Calculated properties

Ga2In5AsSb6 [No. 8], neutral vacancy on the Ga sublattice (V_Ga) (next to 1 As and 3 Sb), simulation box of 42 atoms
functional: r2SCAN meta-GGA
remark: doubtful
net spin magnetic moment per cell: 1.092 Bohr magnetons

KGeH3 [Pmn21], neutral H vacancy (site 2 of 2), 40-atom cell
functional: DFT (PBEsol)
net spin magnetic moment per cell: 1 Bohr magnetons
maximum site-projected spin moment: 0.067 Bohr magnetons

AlPS3Se [No. 1], Br dopant on a S site (Br_S) (site 2 of 3), 1 of 18 replaced
functional: r2SCAN meta-GGA
net spin magnetic moment per cell: 1 Bohr magnetons
maximum site-projected spin moment: 0.253 Bohr magnetons

Sn2Sr6O [No. 14], neutral vacancy on the O sublattice (V_O), simulation box of 36 atoms
functional: HSE06 hybrid DFT
remark: doubtful: the k-mesh, or the interpolation on it, may be too coarse
net spin magnetic moment per cell: 2 Bohr magnetons
maximum site-projected spin moment: 0.045 Bohr magnetons

α-tin monosulfide [No. 62], Nb dopant on a Sn site (Nb_Sn), 1 of 16 replaced
functional: DFT (PBEsol)
remark: doubtful: the moment doesn't fit the electron count, so bands are partly filled on this k-mesh
net spin magnetic moment per cell: 1.727 Bohr magnetons
maximum site-projected spin moment: 0.982 Bohr magnetons

In2SnBr2I2 [P-1], neutral Sn-on-In antisite, 35-atom cell
functional: DFT-LDA
remark: doubtful
net spin magnetic moment per cell: 0.000 Bohr magnetons
maximum site-projected spin moment: 0.000 Bohr magnetons

InGaSeTe [P63mc], Cd substituting for In, 1 in 8
functional: PBEsol+D3(BJ)
remark: doubtful
net spin magnetic moment per cell: 0.476 Bohr magnetons
maximum site-projected spin moment: 0.018 Bohr magnetons

Co2PbF6 [No. 162], neutral Pb-on-Co antisite defect (Pb_Co), simulation box of 27 atoms
functional: MVS
net spin magnetic moment per cell: 15 Bohr magnetons
maximum site-projected spin moment: 2.780 Bohr magnetons

SnMnLi2Se4 [No. 82], Sb dopant on a Mn site (Sb_Mn), 1 of 4 replaced
functional: HSE06 hybrid DFT
remark: doubtful: the k-mesh, or the interpolation on it, may be too coarse
net spin magnetic moment per cell: 4 Bohr magnetons

Pd9Cr2Sc [No. 123], neutral vacancy on the Pd sublattice (V_Pd) (site 3 of 4), simulation box of 48 atoms
functional: DFT (PBEsol)
remark: not the ground state; doubtful
net spin magnetic moment per cell: 20.94 Bohr magnetons

Ti2HfBa3O9 [No. 164], Sb dopant on a Ti site (Sb_Ti), 1 of 6 replaced
functional: DFT (PBEsol)
remark: doubtful: the moment doesn't fit the electron count, so bands are partly filled on this k-mesh
net spin magnetic moment per cell: 0.778 Bohr magnetons
maximum site-projected spin moment: 0.127 Bohr magnetons

BiMnMg14 [No. 187], neutral Mn-on-Mg antisite defect (Mn_Mg) (next to 10 Mg and 2 Mn), simulation box of 32 atoms
functional: r2SCAN+rVV10
remark: doubtful
net spin magnetic moment per cell: 11.48 Bohr magnetons

ordered Hf0.5Zr0.5O2 [No. 88], neutral vacancy on the Zr sublattice (V_Zr), simulation box of 24 atoms
functional: mBJ
net spin magnetic moment per cell: 4 Bohr magnetons
maximum site-projected spin moment: 0.772 Bohr magnetons

AgC2N2H4S [No. 2], Cd dopant on an Ag site (Cd_Ag), 1 of 6 replaced
functional: DFT (PBEsol)
net spin magnetic moment per cell: 1 Bohr magnetons
maximum site-projected spin moment: 0.194 Bohr magnetons

MgZn6S7 [R3m], N substituting for S (site 7 of 7), 1 in 21
functional: HSE06 hybrid DFT
remark: doubtful
net spin magnetic moment per cell: 0.000 Bohr magnetons
maximum site-projected spin moment: 0.100 Bohr magnetons

Cs2RbOCl [Cmcm], N substituting for O, 1 in 6
functional: r2SCAN meta-GGA
net spin magnetic moment per cell: 1 Bohr magnetons